Calculated properties

monoclinic Mg2CrSbO6 (P21/m) by r2SCAN+U -> magnetic moment per atom 0.30 μB/atom
BaSrRh2Sn2 (P4mm) by r2SCAN meta-GGA -> volume 27.7 Å^3/atom
CaAlF5 (P21/c) by r2SCAN meta-GGA -> B_0 69 GPa
AuSb2P (Pmm2) by HSE06 hybrid DFT -> computed bandgap energy 0.00 eV
triclinic Pt4Ag2Au5 (P-1) by r2SCAN meta-GGA -> density of states at the Fermi level 0.38 per eV per atom
monoclinic HgCd2O2Cl2 (C2/m) by r2SCAN meta-GGA -> Cl 3p orbital occupancy per atom 5.7, chlorine 3p band centre (filled states only, valence band top at zero) -2.12 eV
Ti2Ni9Al (P4/mmm) by r2SCAN meta-GGA -> colour parameter L* 84, CIELAB a* (+ red, − green) 1, b* (CIELAB color) 0.00, C*_ab 2
trigonal NaBe2In3F8 (P-3m1) by HSE06 hybrid DFT -> computed bandgap energy 3.88 eV